Computed values

BaBi (P4/mmm); r2SCAN+rVV10; volume per atom: 37.7 Å³ per atom
NbCs₂OCl₅ (I4mm, tetragonal); r2SCAN+rVV10; net magnetic moment μ: 0.00 μ_B/atom